DFT results

Crystal & Symmetry & System & observed & Theory & Remark & Result \\
\hline
Zn₂HgMgTe₄ & R3m, no. 160 & neutral Zn_Mg center, 32 atoms/cell & - & DFT-r2SCAN & - & calculated largest energy gap near the Fermi level 0.856 eV; calculated HOMO-LUMO energy gap ΔE_HL 0.856 eV \\
alpha-stannous fluoride & - & - & - & optB86b-vdW & - & calculated largest energy gap near the Fermi level 3.175 eV; calculated HOMO-LUMO energy gap ΔE_HL 3.175 eV \\
InNaCs₂Br₆ & Fm-3m, no. 225 & neutral Csᵢ center, 30 atoms/cell & - & DFT-r2SCAN & - & calculated largest energy gap near the Fermi level 2.118 eV; calculated HOMO-LUMO energy gap ΔE_HL 0.000 eV \\
Cd₃SSeTe & Cc, no. 9 & - & - & DFT-PBEsol & - & calculated largest energy gap near the Fermi level 0.628 eV; calculated HOMO-LUMO energy gap ΔE_HL 0.628 eV \\
YGe₂TaO₈ & I-4m2, no. 119 & neutral V_Ge center (site 2 of 2), 36 atoms/cell & - & HSE06@PBE & - & calculated largest energy gap near the Fermi level 2.570 eV; calculated HOMO-LUMO energy gap ΔE_HL 1.999 eV; net spin magnetic moment per cell 4 μ_B; largest on-site spin moment 0.448 μ_B \\
LiMoS2 & P-1 & - & - & DFT-r2SCAN & - & calculated largest energy gap near the Fermi level 1.171 eV; calculated HOMO-LUMO energy gap ΔE_HL 1.171 eV \\
Al₃GaIn₄N₈ & Cm, no. 8 & neutral V_Al center (site 2 of 3), 32 atoms/cell & - & DFT-HSE06 & doubtful: the cell, or its vacuum, may be too small for this result & calculated largest energy gap near the Fermi level 1.562 eV; calculated HOMO-LUMO energy gap ΔE_HL 1.562 eV; net spin magnetic moment per cell 1 μ_B; largest on-site spin moment 0.733 μ_B \\
Pb4Sn2STe5 & P3m1 & I substituting for Te (site 3 of 5), 1 in 20 & - & DFT-HSE06 & - & calculated largest energy gap near the Fermi level 0.847 eV; calculated HOMO-LUMO energy gap ΔE_HL 0.000 eV \\
zeta-niobium pentoxide & - & Y_Nb center, 8.33% Y substitution & Nb2O5 (phase not stated): band gap 3.4 eV (n-type) & DFT-HSE06 & doubtful & calculated largest energy gap near the Fermi level 2.082 eV \\
PbMnTeO₆ & P312, no. 149 & - & - & HISS & not the ground state & calculated largest energy gap near the Fermi level 2.738 eV; calculated HOMO-LUMO energy gap ΔE_HL 2.738 eV; largest on-site spin moment 2.791 μ_B \\
Hg13Bi2Se9Te6 & Cm & middle pair & - & DFT-HSE06 & - & calculated largest energy gap near the Fermi level 0.321 eV; calculated HOMO-LUMO energy gap ΔE_HL 0.000 eV \\
ZnNaKO₂ & C2/c, no. 15 & Se_O center, 25% Se substitution & - & DFT-HSE06 & - & calculated largest energy gap near the Fermi level 2.888 eV; calculated HOMO-LUMO energy gap ΔE_HL 2.888 eV \\